Calculated properties

According to DFT-r2SCAN, a (10-1)-oriented Ca2GaRuO6 surface (P21/c, No. 14) (outermost layer 2 O, subsurface O) has a γ_surf of 1.44 J m-2. According to r2SCAN+rVV10, a (101)-oriented LiSrBi surface (Pnma, No. 62) (outermost layer Li, subsurface Bi) has a γ_surf of 0.77 J m-2. At the r2SCAN+U level, the (001) surface of SrCrP2O7 (P21/c) (ending in O over Sr) shows a γ_surf of 0.91 J m-2. At the DFT-r2SCAN level, a (01-11)-oriented Ir3Si2 surface (P-3m1, No. 164) (outermost layer Si, subsurface 3 Ir) shows a γ_surf of 2.15 J m-2. At the DFT-r2SCAN level, the (20-1) surface of Hf5S8 (C2/m) (ending in half a plane of Hf over 4 S) shows a γ_surf of 0.67 J m-2. According to DFT-r2SCAN, a (11-1)-oriented ErNi2B2 surface (C2/c, No. 15) (outermost layer Er, subsurface Ni) has a γ_surf of 1.90 J m-2. At the DFT-r2SCAN level, a (103)-oriented Ba2SrO3 surface (Immm, No. 71) (outermost layer O, subsurface Ba2SrO) shows a γ_surf of 0.45 J m-2. According to DFT-r2SCAN, a (001) slab of SrRuO3 (monostrontium ruthenate) (C2221, No. 20) (outermost layer a half layer of SrO, subsurface O and Ru) has a γ_surf of 1.43 J m-2. According to DFT-r2SCAN, a (100) slab of CaSc2O4 (calcium scandium oxide) (Pnma, No. 62) (outermost layer Ca, subsurface O) has a γ_surf of 1.33 J m-2. According to r2SCAN+rVV10, the (0001) surface of HfW2O8 (P-3m1) (ending in O over W) has a γ_surf of 0.29 J m-2. At the DFT-r2SCAN level, the (100) surface of NbNiAs (Pnma) (ending in Nb over Ni) shows a γ_surf of 1.76 J m-2. According to DFT-r2SCAN, a (100)-oriented mullite-type Al8O5(BO4)(BO3)3 surface (outermost layer O (out of 3 O), subsurface O (out of AlO5), a half layer of Al, O, AlO4 (out of AlO5), 2 O (out of 3 O) and B) has a γ_surf of 1.16 J m-2. According to r2SCAN+rVV10, a (0001)-oriented CaBi2O4 surface (R-3m, No. 166) (outermost layer Bi, subsurface O) has a γ_surf of 0.14 J m-2. According to DFT-r2SCAN, a (001)-oriented BaRhN surface (P42/mmc, No. 131) (outermost layer a half layer of Ba, subsurface RhN) has a γ_surf of 0.92 J m-2. At the r2SCAN+rVV10 level, a (01-1) slab of VO(S2O7)(SO4) (P-1, No. 2) (outermost layer O, subsurface 2 O, S, O, VO, O, O, O and S) shows a γ_surf of 0.15 J m-2. At the DFT-r2SCAN level, a (100)-oriented B2 PdIn surface (outermost layer a half layer of Pd, subsurface In) shows a γ_surf of 1.28 J m-2.